[rev-vdW-DF2] reaction Ti(CH2)(CH3)Cp2* → Ti(CH3)Cp2* + CH2* on Si-terminated TiSi(210) (axes b < c < a): d(Ti–C) at the transition state for the bond being cleaved = 3.82 angstrom, magnitude of the TS imaginary frequency with the slab atoms held fixed = 199 cm⁻¹, net atomic Bader charges summed over the adsorbate in the transition state = -0.75 e, zero-point energy correction to the forward activation energy = -0.08 eV
[HSE06 ΔSCF on r2SCAN geometries] Ga₂O₃ in the amorphous state, O atom (neighbours Ga at 1.83 Å (which has 4 O), Ga at 2.01 Å (5 O), Ga at 2.10 Å (5 O); 2.22 Å from the defect) at an O vacancy (charge +2; the missing O was bonded to 3 Ga; nearest metals Ga at 1.8 Å, Ga at 2.5 Å, Ga at 2.5 Å, Ga at 2.5 Å and Ga at 3.1 Å) (remark: not checked against measurements; a learned potential made the glass; includes a lasting rearrangement of the glass; without the cell's charged background, about 0.2 eV higher per unit of positive charge): O 1s core-level binding energy shift relative to the O average in the defect-free film = 0.09 eV
[harmonic transition-state theory on optB88-vdW//rev-vdW-DF2] reaction Ir(C2H4)2(acac)* → Ir(C2H4)(acac)* + C2H4* on Ir(211) precovered with 2.2 B per nm², 1.82 nm² cell, acac: acetylacetonate (remark: the same calculation in rev-vdW-DF2 missed its lab check on clean surfaces' barriers; it may split as it lands; DFT didn't follow the whole path; may be too fast, as any rise to the separated fragments isn't counted): log10 of the forward rate constant in s⁻¹ at 200 °C = 11.4, log10 of the forward rate constant in s⁻¹ at 300 °C = 11.8, log10 of the forward rate constant in s⁻¹ at 400 °C = 12.0
[transition-state theory on rev-vdW-DF2//r2SCAN+rVV10] α-cristobalite SiO₂(101) slab with 4.9 single Si–OH groups per square nanometer of surface, reaction O-SiHMe2* + NH3 → O-SiMe2(NH2)* + H2 (co-reactant's ligand exchange; following O-H* + SiH2Me2 → O-SiHMe2* + H2; the grafted Si is bonded to one O of the surface), A_cell = 1.63 nm² (remark: r2SCAN+rVV10 missed its lab check on barriers): base-10 log of the elementary-step rate constant, in s⁻¹, from the adsorbed initial state at 300 °C = -0.8, base-10 log of the elementary-step rate constant, in s⁻¹, from the adsorbed initial state at 400 °C = 0.9
[r2SCAN+rVV10] otherwise H-covered Si(001)-2×1, reaction Sb(CH3)3(g) → Sb(CH3)2* + CH3* (dissociative adsorption) at the two atoms of one dimer (bare Si and bare Si), 2.36 nm² cell (remark: so low a frequency is only rough): lower bound on the magnitude of the TS imaginary frequency = 55 cm⁻¹
[r2SCAN on r2SCAN+rVV10 geometries] γ-InSe (R3m) with As on 3.12% of the Se sites (5.3×10²⁰ cm⁻³), bulk layered crystal, periodic array of neutral dopants, site beside 3 In (in its layer's lower half, along z), at the undoped r2SCAN+rVV10 lattice, site symmetry 3m (remark: the same calculation in HSE06 missed its lab check; another form is close in energy, and other methods may prefer it): spin-orbit-induced change in the Drude effective mass of the dopant-free host with the same number of holes in rigid bands = 1 %
[r2SCAN+rVV10//rev-vdW-DF2] adsorbed CCHCHC on Rh(100) (remark: the same calculation in rev-vdW-DF2 missed its lab check): E_form using CH₄ gas and H₂ gas as references = 3.82 eV
[r2SCAN with HSE06 band edges] BN in F-43m, interstitial Si (remark: a lower state may be missing; the guest may have taken a host atom's site): lowest value of q among the stable charge states = -1 e
[r2SCAN + transition-state theory] H interstitial in an amorphous In-Ge mixed oxide (In:Ge = 5:1 by moles of metal), 155-atom supercell, sample 2 (remark: a learned potential made the glass; not checked against measurements): ratio of proton to deuteron diffusion coefficients at 100 °C = 1.4, ratio of proton to deuteron diffusion coefficients at 200 °C = 1.3, ratio of proton to deuteron diffusion coefficients at 300 °C = 1.3, ratio of proton to deuteron diffusion coefficients at 400 °C = 1.3
[r2SCAN] amorphous In-Ga oxide (In:Ga = 3:1), O atom (neighbours In at 2.12 Å (which has 5 O), In at 2.12 Å (6 O), In at 2.18 Å (5 O); 2.54 Å from the defect) at an O vacancy holding one H (charge +1; as H on metal; the missing O was bonded to 3 In and 1 Ga; nearest metals Ga at 2.0 Å, In at 2.1 Å, In at 2.2 Å, In at 2.4 Å and In at 3.6 Å) (remark: such values missed their lab check; a learned potential made the glass): electric quadrupole coupling constant C_Q of the O-17 nucleus = 5.09 MHz, EFG asymmetry parameter η = 0.78
[r2SCAN molecular dynamics] (1̄11) facet of monoclinic HfO₂, bare before replacement of O by 2 F at 5.3 nm⁻², recoil ejection of HfF4 from the surface, 15.76 eV recoil along the outward surface normal applied to HfF₄ as a unit, bridging ligands included, 3 Hf-O, 1 Hf-F and 4 F-Hf surface bonds, Hf 1.86 Å beneath the topmost atom, 1.31 nm² supercell, T = 0 K, single MD trajectory, fragment taken as the kicked atoms with any ligands carried along, less any that detached (remark: may be off, as the trajectory didn't conserve energy well): kinetic energy of the leaving fragment in the normal direction, t = 15.62 fs = 13.52 eV, kinetic energy of the leaving fragment in the normal direction, t = 34.13 fs = 9.79 eV, kinetic energy of the leaving fragment in the normal direction, t = 52.71 fs = 6.97 eV, kinetic energy of the leaving fragment in the normal direction, t = 76.64 fs = 4.81 eV, kinetic energy of the leaving fragment in the normal direction, t = 103.64 fs = 3.99 eV, kinetic energy of the leaving fragment in the normal direction, t = 133.47 fs = 3.72 eV
[HSE06 on r2SCAN geometries] amorphous In-Zn oxide (In:Zn = 1:2), O atom (bonded to 1 In and 2 Zn; 3.73 Å from the defect) at interstitial H (charge -1; as a hydroxyl; nearest metals Zn at 2.3 Å, In at 2.4 Å, Zn at 2.5 Å, Zn at 2.6 Å and In at 3.1 Å) (remark: such values missed their lab check; a learned potential made the glass; it may ionize in a larger cell; metals trap two of the electrons, and in HSE06 such forms are almost never as stable as charge +1; includes a lasting rearrangement of the glass): electric quadrupole coupling constant C_Q of the O-17 nucleus = 4.79 MHz